Computed values

crystal  symmetry  case  functional  remark  surface energy per unit area [J/m^2]
LaCo2H6  Cmmm  (111) surface  r2SCAN  -  0.9
Ga2Mg2SrN4  Cm  (20-1) surface plane  r2SCAN  may be polar  1.5
alpha-lanthanum metaborate  -  (010) surface plane  r2SCAN  -  0.6
Ca2MnWO6  R3  (0001) surface  r2SCAN  -  0.9
V3C  Cmcm  (010) surface plane  r2SCAN  -  2.6
MoHfSi  Pnma  (102) surface plane  r2SCAN  -  2.7
AlTeI  P21/c  (20-1) surface plane  r2SCAN  -  0.1
Ba2CaTeO6  Fm-3m  (100) surface  r2SCAN  -  1.2